DFT results

## CH2C(CH2)NH2 adsorbed on Al/Cu-terminated η2-CuAl(001) (axes b < c < a)
rev-vdW-DF2 results
shortest bond from adsorbate C to surface Al: 2.11 Å
C-C bond length within the adsorbate: 1.44 Å
C-N bond length within the adsorbate: 1.35 Å

## CH2CHNCH2(ads) on NiAl(100) with Al termination
rev-vdW-DF2 results
shortest bond from adsorbate C to surface Al: 2.05 Å
shortest bond from adsorbate N to surface Al: 2.00 Å
C-H bond length within the adsorbate: 1.10 Å
C-C bond length within the adsorbate: 1.44 Å
longest C-N bond length within the adsorbate: 1.47 Å